Simulation summary

Task: estimate the transition-state theory on r²SCAN+rVV10 result for the reaction O-H* + RuCp2 → O-Ru(C5H5)* + CpH (RuCp2 = bis(cyclopentadienyl)ruthenium) at a full inhibitor layer of bis(dimethylamino)dimethylsilane (bound by SiMe2(NMe2)2 + H* → SiC4H12N* + C2H7N; 0.7 per nm²) on SiOCH, modeled as methylated amorphous SiO2 with 2.8 Si-CH3 and 1.4 OH per nm² (supercell area 1.45 nm², p_gas = 10 Pa) (remark: not checked against measurements; one patch of a glass that a learned potential made; the slab may have a lower form; with estimated vibrations).
Answer: log10 of the rate constant of desorption of the gaseous product in s⁻¹ (250 °C) 4.7 and log10 of the reaction probability per collision (250 °C) -24.5

Q: What does transition-state theory on r²SCAN+rVV10 give for the reaction C3H7Cl2OSi* + H2O → C3H8Cl2OSi + OH* at a full inhibitor layer of trichloro(propyl)silane (bound by Si(nPr)Cl3 + H* → SiC3H7Cl2* + HCl; 2.5 per nm²) on OH-terminated amorphous HfO2 (6.7 OH nm⁻²) (supercell area 1.19 nm², p_gas = 10 Pa) (remark: this method missed its lab check on layers' densities and losses; one patch of a glass that a learned potential made)?
A: The log10 of the rate constant of desorption of the gaseous product in s⁻¹ (250 °C) is 11.4 and the log10 of the reaction probability per collision (250 °C) is -6.8.